Simulation summary

chlorine-on-oxygen substitutional defect in InGaZnO4 (amorphous, low density, 5.53 g/cm³), mean over sites, Fermi level at the conduction band minimum, against ½Cl2 and ½O2 / DD-PBE0 (remark: a learned potential made the glass; not checked against measurements) / E_form, charge state +1 2.03 eV
ring fragment cyclo[C(C(CH3)2)CHCHC(CH3)CHCH] adsorbed on the Ru(10-11) facet / optB88-vdW//rev-vdW-DF2 (remark: the same calculation in rev-vdW-DF2 missed its lab check) / formation energy ΔEf with respect to gaseous CH4 and H2 5.83 eV